Computed values

With optB88-vdW//rev-vdW-DF2, we obtain for CHC(C)CHCHC* → CHCCHCHC* + C* on Al-terminated Ni2Al3(10-11) (remark: the same calculation in rev-vdW-DF2 missed its lab check) a barrier height from the adsorbed reactant to the transition state of 1.09 eV.